Task: estimate the r²SCAN+rVV10 result for a sheet of Pb2CdO2Cl2 [C2/m] (2 layers).
Answer: electron affinity 3.02 eV

Q: What does SCAN+rVV10 give for a sheet of Cu2CrSe4?
A: The electron affinity is 4.84 eV.

Task: estimate the BEEF-vdW result for Rb₂PdH₄(100) [P4₂/mnm] (5.8 Å slab).
Answer: electron affinity 1.85 eV

Task: estimate the PBEsol result for a neutral sulfur vacancy in a sheet of ordered GaTe₀.₅S₀.₅ (32-site supercell).
Answer: electron affinity 4.60 eV

Q: What does r2SCAN give for the (100) surface of KSnH [Ama2] (11.7 Å film)?
A: The electron affinity is 2.64 eV.

Q: What does HSE06 give for the (001) surface of Ba2PbF6 [Immm] (19.2 Å film)?
A: The electron affinity is 0.47 eV.

Q: What does optPBE-vdW give for the (010) surface of HgZn4S3Te2 [Cm] (6.1 Å film)?
A: The electron affinity is 4.09 eV.

Q: What does r2SCAN give for YAuSi(11-20) [P6₃mc] (4.3 Å slab)?
A: The electron affinity is 3.89 eV.

Task: estimate the EV93 result for ordered Cd₀.₆Hg₀.₄S₀.₂Te₀.₈(11-20) [R3m] (9.0 Å slab).
Answer: electron affinity 3.58 eV

Q: What does HISS give for a sheet of ZnPS3 [P-1] (1 layer)?
A: The electron affinity is 2.72 eV.

Q: What does r2SCAN give for Sr₂CrN₃(001) [P-1] (6.0 Å slab)?
A: The electron affinity is 1.72 eV.

Q: What does r2SCAN give for the (010) surface of CaPb2Te3 [Immm] (9.6 Å film)?
A: The electron affinity is 3.33 eV.

Q: What does AM05 give for ordered Ga₀.₆Al₀.₄P₀.₂Sb₀.₈(11-20) [R3m] (4.2 Å slab)?
A: The electron affinity is 3.50 eV.

Q: What does rVV10 give for a free-standing 2D crystal of Sb₂SeTe₂ [P2₁/m] (2-layer-thick film)?
A: The electron affinity is 4.78 eV.

Task: estimate the PBEsol result for scheelite-type KTcO₄(001) (9.4 Å slab).
Answer: electron affinity 4.24 eV

Q: What does HSE06 give for the (100) surface of Ag2ClBr [Fmm2] (11.2 Å film)?
A: The electron affinity is 3.95 eV.

Q: What does r2SCAN give for ordered In₀.₂₅Al₀.₇₅As₀.₇₅Sb₀.₂₅(010) [Cm] (8.3 Å slab)?
A: The electron affinity is 4.01 eV.

Q: What does PBEsol give for K₂CdSbH(100) [P2₁/m] (7.1 Å slab)?
A: The electron affinity is 1.26 eV.

Task: estimate the r²SCAN+D3(BJ)-ATM result for SnZrBr₆(11-20) [R-3] (13.6 Å slab) (remark: doubtful: the cells may differ in a second way, such as a distortion that only some of them made, so their differences needn't come from the stated change).
Answer: electron affinity 4.39 eV

Task: estimate the PBE0@PBE result for a free-standing 2D crystal of 2H-CdI₂ (1 monolayer).
Answer: electron affinity 3.21 eV

Q: What does r2SCAN give for FrAgS(100) [Cmcm] (10.7 Å slab)?
A: The electron affinity is 2.16 eV.

Q: What does PBEsol give for CuBi₃O₆(110) [P2/m] (6.3 Å slab)?
A: The electron affinity is 4.54 eV.

Task: estimate the HSEsol+SOC result for ordered In₀.₂Al₀.₈P₀.₈As₀.₂(100) [Imm2] (7.9 Å slab).
Answer: electron affinity 4.12 eV

Q: What does HSE06 give for a (100) film of MgSnN2 (about 9 Å thick ({10-10} on the underlying hexagonal axes))?
A: The electron affinity is 4.16 eV.

Task: estimate the vdW-DF2 result for Ag₂PbBr₄(110) [C2/m] (12.7 Å slab).
Answer: electron affinity 4.36 eV

Q: What does r2SCAN give for the (11-20) surface of In3GaPSb3 [R3m] (11.1 Å film)?
A: The electron affinity is 3.96 eV.

Q: What does r²SCAN+D3(BJ) give for a free-standing 2D crystal of ordered Sn₀.₆Ge₀.₄SSe [Cm] (2-layer-thick film) (remark: doubtful)?
A: The electron affinity is 5.42 eV.

Task: estimate the HSE06 result for Sr₂ZnO₃(001) [C2/c] (5.9 Å slab).
Answer: electron affinity 2.05 eV

Q: What does r²SCAN+D3(BJ)-ATM give for MgCd₂STe₂(010) [Cm] (6.6 Å slab)?
A: The electron affinity is 3.46 eV.

Task: estimate the HSEsol result for PbClBr(110) [Pnma] (7.8 Å slab).
Answer: electron affinity 3.23 eV

Q: What does PBEsol give for AuAsTe(100) [C2/m] (5.7 Å slab)?
A: The electron affinity is 4.07 eV.

Q: What does optPBE-vdW give for ordered Cd₀.₆Zn₀.₄S₀.₂Se₀.₈(11-20) [R3m] (8.3 Å slab)?
A: The electron affinity is 4.43 eV.